Calculated properties

Pb<sub>2</sub>SeTe [C2/m], (010)-oriented surface, 17.8 Å film by HSE06 => VBM depth below vacuum 5.00 eV
TaNi<sub>3</sub>, (0001)-oriented film, about 13 Å thick, with Co for the outermost Ni by HSE06 => magnetic moment 0.23 Bohr magnetons per atom